Calculations on a surface Mo atom (bonded to H and 10 Mo; level with the adsorbate-free surface's top heavy atom; one of 2 alike) beside the adsorbed product of the step SiH3(NiPr2) → SiH3* + NiPr2* on adsorbate-free Mo (110) facet (coverage 0.89 per nm²) with PBEsol ΔSCF on r2SCAN+rVV10 geometries (remark: its lab check passed, but had no case like this; the product may have lower forms) yield a core-level Mo 3d5/2 binding energy (from the Fermi level, calibrated to one measured line) of 227.59 eV and a core-level Mo 3d5/2 binding-energy shift (relative to the substrate's own line) of -0.31 eV.